Compound	Symmetry	Method	Largest site-resolved magnetic moment [μB]	Saturation magnetic polarisation J_s [T]	Ferromagnetic stabilization energy relative to the lowest competing magnetic order [meV per magnetic atom]
KNiO	#12	r2SCAN+rVV10	0.61	0.00	-10.3